crystal; space group; case; method; defect formation energy [eV]
TiNb4TaC6; P1; neutral C vacancy (next to 5 Nb and 1 Ti), 36-atom cell, from the pure elements; r²SCAN; 0.3